First-principles data

Task: estimate the DLPNO-CCSD(T)/CBS//B3LYP-D4 plus ωB97M-V/SMD solvation result for Si-Si bond cleavage in SiH2(SiH3)-SiH3 (a cluster model of silicon) by F⁻ in aqueous solution (no further explicit waters, etchant at 1 mol/L, associative path) (remark: this method missed its lab check; the change with temperature is unreliable; rough, as its top isn't a saddle; with so few waters the barrier may be far off).
Answer: log10 of the Eyring rate constant per bond (s⁻¹) at 80 °C and 1 M etchant 5.4

Q: What does LC-ωPBE-D3(BJ)/SMD//B3LYP-D4 give for the aqueous cleavage of the Ge-Ge bond of Ge(OH)2-Ge on an edge of a ten-atom cage cut from germanium and capped with H, as on a (100) face (a cluster model of germanium) by F⁻ (3 extra explicit H2O, [etchant] = 1 M, associative pathway) (remark: this method missed its lab check; the change with temperature is unreliable; ωB97M-V's barriers for Ge and SiGe are far above those from measured etch rates)?
A: The log10 of the Eyring rate constant per bond (s⁻¹) at 80 °C and 1 M etchant is -9.3.

Task: estimate the PBE0-D3(BJ)/SMD//B3LYP-D4 result for the aqueous cleavage of the Si-N bond of Si(OH)3-NHSiH3 (a cluster model of silicon nitride) by HF2⁻ (6 further explicit waters, etchant at 1 mol/L, associative path) (remark: this method missed its lab check; the change with temperature is unreliable; ωB97M-V's Si-N barriers are far below those from measured etch rates).
Answer: log10 of the Eyring rate constant per bond (s⁻¹) at 80 °C and 1 M etchant 3.1

Q: What does ωB97M-V/C-PCM//B3LYP-D4 give for the aqueous cleavage of the Si-O bond of Si(OH)F2-OSiH3 (a cluster model of SiO2) by HF (4 further explicit waters, etchant at 1 mol/L, associative path) (remark: this method missed its lab check; the change with temperature is unreliable)?
A: The log10 of the Eyring rate constant per bond (s⁻¹) at 80 °C and 1 M etchant is 4.0.

Task: estimate the LC-ωPBE-D3(BJ)/SMD//B3LYP-D4 result for the aqueous cleavage of the Zn-S bond of Zn(OH)(H2O)2-SH (a cluster model of ZnS) by HBr (3 further explicit waters, etchant at 1 mol/L, its parts already together, direct path with no adduct) (remark: this method missed its lab check; the change with temperature is unreliable; the metal has fewer neighbors than in many solids, so may react far more easily than its film; the metal may hold too few waters; ωB97M-V's barriers on metals are below measured ones).
Answer: log10 of the reaction rate per bond in 1/s from the Eyring equation at 80 °C with the preassociated etchant complex at 1 M 2.9

Q: What does PBE0-D3(BJ)/SMD//B3LYP-D4 give for Ge-Si bond breaking by OH⁻(aq) in SiGe modeled as a Ge(SiH3)(OH)2-SiH3 cluster (4 extra explicit H2O, [etchant] = 1 M, associative pathway) (remark: this method missed its lab check; the change with temperature is unreliable; ωB97M-V's barriers for Ge and SiGe are far above those from measured etch rates)?
A: The log10 of the Eyring rate constant per bond (s⁻¹) at 80 °C and 1 M etchant is 0.4.

Task: estimate the ωB97M-V/C-PCM//B3LYP-D4 result for the aqueous oxidation of the Si-Si bond of Si(OH)3-SiH2OH (a cluster model of silicon) by H2O2 (3 further explicit waters, etchant at 1 mol/L, multistep oxidation) (remark: this method missed its lab check; the change with temperature is unreliable).
Answer: log10 of the Eyring rate constant per bond (s⁻¹) at 80 °C and 1 M etchant -3.0

Task: estimate the PBE0-D3(BJ)/SMD//B3LYP-D4 result for the aqueous cleavage of the Si-O bond of Si(OSiH3)3-OSiH3 (a cluster model of SiO2) by F⁻ with NH4⁺ (3 further explicit waters, etchant at 1 mol/L, its parts already together, associative path) (remark: this method missed its lab check; the change with temperature is unreliable).
Answer: log10 of the reaction rate per bond in 1/s from the Eyring equation at 80 °C with the preassociated etchant complex at 1 M -1.2

Task: estimate the LC-ωPBE-D3(BJ)/SMD//B3LYP-D4 result for Si-H bond cleavage in SiH(GeH3)(OH)-H (SiGe cluster model) by aqueous HF2⁻ (3 extra explicit H2O, [etchant] = 1 M, associative pathway) (remark: this method missed its lab check; the change with temperature is unreliable).
Answer: log10 of the Eyring rate constant per bond (s⁻¹) at 80 °C and 1 M etchant 2.2

Task: estimate the LC-ωPBE-D3(BJ)/SMD//B3LYP-D4 result for the aqueous oxidation of the Si-As bond of SiH2(OH)-AsH2 (a cluster model of arsenic-doped silicon) by ClO⁻ (3 further explicit waters, etchant at 1 mol/L, one-step oxidation) (remark: this method missed its lab check; the change with temperature is unreliable; only the oxidant's O transfer was searched, and its Cl transfer may be much faster).
Answer: log10 of the Eyring rate constant per bond (s⁻¹) at 80 °C and 1 M etchant 5.3

Task: estimate the ωB97M-V/C-PCM//B3LYP-D4 result for aqueous-phase B–N bond cleavage of B(NH2)(OH)–NHB(NH2)2 by molecular HF (cluster model of boron nitride) (3 extra explicit H2O, [etchant] = 1 M, associative pathway) (remark: this method missed its lab check; the change with temperature is unreliable; probably overstates the barrier, as another protonated group would leave first).
Answer: log10 of the Eyring rate constant per bond (s⁻¹) at 80 °C and 1 M etchant 4.3

Q: What does r2SCAN-D4/SMD//B3LYP-D4 give for aqueous-phase scission of the tin–oxygen bond in Sn(OH)3-OSn(OH)3 (a molecular model for SnO2) by H2O2 (whose oxygen–oxygen bond stays intact) (plus 3 explicit H2O, etchant conc. 1 M, route beginning with attachment of the incoming group to the metal) (remark: this method missed its lab check; the change with temperature is unreliable; the metal has fewer neighbors than in many solids, so may react far more easily than its film; the metal may hold too few waters; ωB97M-V's barriers on metals are below measured ones; forms with a further bridge, which can be much lower, were left out)?
A: The log10 of the Eyring rate constant per bond (s⁻¹) at 80 °C and 1 M etchant is 7.1.

Q: What does LC-ωPBE-D3(BJ)/SMD//B3LYP-D4 give for HF-induced splitting of SnF3-OSn(OH)3 (SnO2 model cluster) at its Sn–O bond with H3O⁺ as co-reactant under aqueous conditions (3 additional explicit water molecules, 1 M preassociated etchant, incoming ligand binds to the metal first) (remark: this method missed its lab check; the change with temperature is unreliable; the metal has fewer neighbors than in many solids, so may react far more easily than its film; the metal may hold too few waters; ωB97M-V's barriers on metals are below measured ones; forms with a further bridge, which can be much lower, were left out)?
A: The log10 of the reaction rate per bond in 1/s from the Eyring equation at 80 °C with the preassociated etchant complex at 1 M is 2.9.

Q: What does PBE0-D3(BJ)/SMD//B3LYP-D4 give for the aqueous oxidation of the Ge-Ge bond of Ge(GeH3)(OH)2-GeH3 (a cluster model of germanium) by H2SO5 (3 further explicit waters, etchant at 1 mol/L, its parts already together, multistep oxidation) (remark: this method missed its lab check; the change with temperature is unreliable; ωB97M-V's barriers for Ge and SiGe are far above those from measured etch rates)?
A: The log10 of the reaction rate per bond in 1/s from the Eyring equation at 80 °C with the preassociated etchant complex at 1 M is -1.0 and the log10 of the reaction rate per bond in 1/s from the Eyring equation at 130 °C with the preassociated etchant complex at 1 M is -0.4.

Q: What does PBE0-D3(BJ)/SMD//B3LYP-D4 give for the aqueous cleavage of the Ge-O bond of GeF3-OSi(OH)3 (a cluster model of a silicate of Ge) by HF2⁻ (3 further explicit waters, etchant at 1 mol/L, associative path) (remark: this method missed its lab check; the change with temperature is unreliable)?
A: The log10 of the Eyring rate constant per bond (s⁻¹) at 80 °C and 1 M etchant is 8.0.

Task: estimate the ωB97M-V/C-PCM//B3LYP-D4 result for hydrolytic cleavage of the silicon–oxygen bond of the SiO2 model compound Si(OH)3-OSi(OSiH3)3 by H2O in an aqueous medium (extra explicit H2O: 3, medium: pure water, mechanism: associative) (remark: this method missed its lab check; the change with temperature is unreliable).
Answer: log10(k_Eyring/s⁻¹) per bond at 80 °C in pure water -1.4 and log10(k_Eyring/s⁻¹) per bond at 160 °C in pure water -0.7

Q: What does LC-ωPBE-D3(BJ)/SMD//B3LYP-D4 give for the HF-mediated cleavage, with HCl, of the Si–O bond in the SiO_xN_y cluster Si(NH2)2(OH)–OSiH3 in aqueous solution (associative reaction path, 1 M etchant as a preformed complex, 3 added explicit waters) (remark: this method missed its lab check; the change with temperature is unreliable; probably overstates the barrier, as another protonated group would leave first; another path, with a much lower barrier, may be taken instead)?
A: The log10 of the reaction rate per bond in 1/s from the Eyring equation at 80 °C with the preassociated etchant complex at 1 M is 7.9.

Q: What does LC-ωPBE-D3(BJ)/SMD//B3LYP-D4 give for H2O2 cleavage of the Ga-N bond in Ga(NH2)2(NH3)-NHGa(NH2)2(NH3), a cluster model of GaN, in aqueous solution, with the O-O bond of H2O2 left intact (plus 3 explicit H2O, etchant conc. 1 M, route beginning with attachment of the incoming group to the metal) (remark: this method missed its lab check; the change with temperature is unreliable; the metal has fewer neighbors than in many solids, so may react far more easily than its film; the metal may hold too few waters; ωB97M-V's barriers on metals are below measured ones; forms with a further bridge, which can be much lower, were left out)?
A: The log10 of the Eyring rate constant per bond (s⁻¹) at 80 °C and 1 M etchant is 6.7.

Task: estimate the LC-ωPBE-D3(BJ)/SMD//B3LYP-D4 result for Si-Ge bond breaking by NH2O⁻(aq) in SiGe modeled as a SiH(GeH3)2-GeH3 cluster (3 extra explicit H2O, [etchant] = 1 M, associative pathway) (remark: this method missed its lab check; the change with temperature is unreliable; ωB97M-V's barriers for Ge and SiGe are far above those from measured etch rates).
Answer: log10 of the Eyring rate constant per bond (s⁻¹) at 80 °C and 1 M etchant -0.1

Q: What does LC-ωPBE-D3(BJ)/SMD//B3LYP-D4 give for the aqueous cleavage of the Si-H bond of SiH2(SiH3)-H (a cluster model of silicon) by acid hydrolysis with H3O⁺ (3 further explicit waters, etchant at 1 mol/L, direct path with no adduct) (remark: this method missed its lab check; the change with temperature is unreliable; probably too high, as the hydronium must stay beside the bond)?
A: The log10 of the Eyring rate constant per bond (s⁻¹) at 80 °C and 1 M etchant is -8.6 and the log10 of the Eyring rate constant per bond (s⁻¹) at 160 °C and 1 M etchant is -6.2.

Q: What does r2SCAN-D4/SMD//B3LYP-D4 give for the aqueous cleavage of the Si-Ge bond of SiH2(GeH3)-GeH3 (a cluster model of SiGe) by HF2⁻ (4 further explicit waters, etchant at 1 mol/L, associative path) (remark: this method missed its lab check; the change with temperature is unreliable; ωB97M-V's barriers for Ge and SiGe are far above those from measured etch rates)?
A: The log10 of the Eyring rate constant per bond (s⁻¹) at 80 °C and 1 M etchant is -0.8.

Task: estimate the ωB97M-V/C-PCM//B3LYP-D4 result for aqueous-phase scission of the tin–oxygen bond in SnF3-OSn(OH)3 (a molecular model for SnO2) by H2O2 (whose oxygen–oxygen bond stays intact) (plus 3 explicit H2O, etchant conc. 1 M, route beginning with attachment of the incoming group to the metal) (remark: this method missed its lab check; the change with temperature is unreliable; the metal has fewer neighbors than in many solids, so may react far more easily than its film; the metal may hold too few waters; ωB97M-V's barriers on metals are below measured ones; forms with a further bridge, which can be much lower, were left out).
Answer: log10 of the Eyring rate constant per bond (s⁻¹) at 80 °C and 1 M etchant 3.3

Q: What does r2SCAN-D4/SMD//B3LYP-D4 give for Hf–N bond cleavage in HfF3-NH2 (a cluster model of an oxidized hafnium nitride surface) by HF in aqueous solution (plus 3 explicit H2O, etchant conc. 1 M, route beginning with attachment of the incoming group to the metal) (remark: this method missed its lab check; the change with temperature is unreliable; the metal has fewer neighbors than in many solids, so may react far more easily than its film; the metal may hold too few waters; ωB97M-V's barriers on metals are below measured ones)?
A: The log10 of the Eyring rate constant per bond (s⁻¹) at 80 °C and 1 M etchant is 6.0.

Task: estimate the ωB97M-V/C-PCM//B3LYP-D4 result for the aqueous cleavage of the Si-N bond of Si(OH)3-NHSi(OH)3 (a cluster model of silicon nitride) by F⁻ with NH4⁺ (3 further explicit waters, etchant at 1 mol/L, its parts already together, associative path) (remark: this method missed its lab check; the change with temperature is unreliable; ωB97M-V's Si-N barriers are far below those from measured etch rates).
Answer: log10 of the reaction rate per bond in 1/s from the Eyring equation at 80 °C with the preassociated etchant complex at 1 M 6.7